Simulation summary

r²SCAN run on monoclinic Rh2Ni8Ge [C2/m] finished: field gradient Vzz (Rh) = -1.07 ×10²¹ V/m², field gradient's asymmetry (Rh) = 0.98, field gradient Vzz (Ge) = 1.08 ×10²¹ V/m², field gradient's asymmetry (Ge) = 0.22, quadrupole coupling size (Ge) = 5.12 MHz, highest NQR line (Ge) = 0.850 MHz
r²SCAN run on rhombohedral Mg2PSe [R3m] finished: nearest neighbours (P–P) = 2.36 Å, nearest neighbours (Mg–P) = 2.58 Å, nearest neighbours (Mg–Se) = 2.77 Å